DFT results

amorphous InGaZnO4 of low density (5.53 g/cm³), Zn atom (with a share of the trapped electrons; neighbours O at 1.90 and 1.94 Å; nearest metal In at 2.61 Å; 2.83 Å from the defect) at an O vacancy holding one H (charge -1; as H on metal; the missing O was bonded to 1 Ga and 2 Zn; nearest metals Ga at 1.6 Å, Zn at 2.4 Å, Zn at 2.8 Å, Zn at 3.3 Å and Ga at 3.3 Å) by r²SCAN (remark: not checked against measurements; a learned potential made the glass; metals trap two of the electrons, and in HSE06 such forms are almost never as stable as charge +1; without the cell's charged background, about 0.2 eV higher per unit of positive charge; with the core hole its sign may differ) → initial-state Zn 1s core-level shift (CLS) from the mean Zn binding energy in the defect-free film 1.11 eV, initial-state Zn 1s core-level shift (CLS) from the same atom's binding energy in the pristine structure 0.83 eV
low-cristobalite SiO2 (101) facet terminated by single silanols at 4.9/nm², C atom (in a molecule with no bond to the surface; bonded to H and 2 C; one of 5 alike) of intact adsorbed PhSH, adsorbate coverage of 0.61 per nm² by HSE06 ΔSCF on r2SCAN+rVV10 geometries (remark: not checked against measurements) → core-level C 1s binding-energy shift (relative to C bonded to H and 2 C in gaseous PhSH, 1.39 and 1.40 Å from its heavy neighbours) -0.11 eV